First-principles data

At the GGA-PBEsol level, wurtzite-type Al0.67Sc0.33N with indium substituted on 4.17% of the cation sites (stress-free, one quasi-random Al30Sc16In2N48 cell) shows a static dielectric constant perpendicular to c at fixed strain of 10.13 and a static dielectric constant along c at fixed strain of 13.98. At the HSE06 hybrid DFT level, Al0.75Sc0.25N (wurtzite), Mg content 4.17% and Zr content 4.17% of cation sites (stress-free, one quasi-random Al32Sc12Zr2Mg2N48 cell) shows a static dielectric constant perpendicular to c at fixed strain of 9.24 and a static dielectric constant along c at fixed strain of 12.74. At the r2SCAN meta-GGA level, wurtzite-type AlN with antimony substituted on 33.3% of the cation sites (stress-free, one quasi-random Al32Sb16N48 cell) (remark: the gap is narrow, which makes responses unsure; linear only in small fields) shows a static dielectric constant perpendicular to c at fixed strain of 24.65 and a static dielectric constant along c at fixed strain of 27.95. At the GGA-PBEsol level, wurtzite ZnO with Ge on 4.17% of the cation sites and compensating vacancies on 4.17% of the cation sites (stress-free, one quasi-random Zn44Ge2O48 cell) (remark: not checked against measurements; the gap is narrow, which makes responses unsure) shows a static dielectric constant perpendicular to c at fixed strain of 10.07 and a static dielectric constant along c at fixed strain of 11.62. According to HSE06 hybrid DFT, wurtzite ZnO with Na on 4.17% of the cation sites and Sc on 4.17% of the cation sites (stress-free, one quasi-random Zn44Na2Sc2O48 cell) (remark: not checked against measurements) has a static dielectric constant perpendicular to c at fixed strain of 8.07 and a static dielectric constant along c at fixed strain of 9.28. At the DFT-LDA level, wurtzite AlN with 2.08% Si on the cation sublattice and 2.08% C on the anion sublattice (stress-free, one quasi-random Al47SiCN47 cell) shows a static dielectric constant perpendicular to c at fixed strain of 8.14 and a static dielectric constant along c at fixed strain of 9.66. According to r2SCAN meta-GGA, wurtzite-type AlN with dysprosium substituted on 8.33% of the cation sites (stress-free, one quasi-random Al44Dy4N48 cell) has a static dielectric constant perpendicular to c at fixed strain of 8.46 and a static dielectric constant along c at fixed strain of 10.22. At the DFT-LDA level, wurtzite ZnO with Mg on 25% of the cation sites, with the dopants filling adjacent basal planes in turn (stress-free, Zn36Mg12O48 cell) (remark: not checked against measurements) shows a static dielectric constant perpendicular to c at fixed strain of 8.19 and a static dielectric constant along c at fixed strain of 8.65. At the GGA-PBEsol level, AlN (wurtzite), Sr content 8.33% and Ti content 8.33% of cation sites (stress-free, one quasi-random Al40Sr4Ti4N48 cell) shows a static dielectric constant perpendicular to c at fixed strain of 10.04 and a static dielectric constant along c at fixed strain of 12.88. According to r2SCAN meta-GGA, AlN (wurtzite), Mg content 12.5% and Sn content 12.5% of cation sites (stress-free, one quasi-random Al36Mg6Sn6N48 cell) has a static dielectric constant perpendicular to c at fixed strain of 8.50 and a static dielectric constant along c at fixed strain of 10.18. At the r2SCAN+rVV10 level, GaN (wurtzite), Zn content 12.5% and Mo content 4.17% of cation sites (stress-free, one quasi-random Ga40Zn6Mo2N48 cell) (remark: not checked against measurements) shows a static dielectric constant perpendicular to c at fixed strain of 11.21 and a static dielectric constant along c at fixed strain of 13.22. At the HSE06 hybrid DFT level, hexagonal wurtzite ZnO with 2.08% anion-site S doping (stress-free, Zn48O47S cell) (remark: not checked against measurements) shows a static dielectric constant perpendicular to c at fixed strain of 8.21 and a static dielectric constant along c at fixed strain of 9.15. At the HSE06 hybrid DFT level, Mg-doped wurtzite Al0.75Sc0.25N with 18.8% cation substitution and compensating N vacancies on 6.25% of N sites (stress-free, one quasi-random Al27Sc12Mg9N45 cell) shows a static dielectric constant perpendicular to c at fixed strain of 9.05 and a static dielectric constant along c at fixed strain of 15.66. At the HSE06 hybrid DFT level, hexagonal wurtzite GaN with 8.33% anion-site As doping (stress-free, Ga48N44As4 cell) (remark: not checked against measurements) shows a static dielectric constant perpendicular to c at fixed strain of 10.10 and a static dielectric constant along c at fixed strain of 11.68. At the r2SCAN meta-GGA level, wurtzite AlN with Y on 25% of the cation sites (stress-free, one quasi-random Al36Y12N48 cell) shows a static dielectric constant perpendicular to c at fixed strain of 9.86 and a static dielectric constant along c at fixed strain of 12.56. At the r2SCAN meta-GGA level, AlN (wurtzite), Mg content 16.7% and Si content 16.7% of cation sites ((0001) film at -2% biaxial strain, one quasi-random Al32Mg8Si8N48 cell) (remark: not checked against measurements) shows a static dielectric constant perpendicular to c at fixed strain of 7.77 and a static dielectric constant along c at fixed strain of 9.11.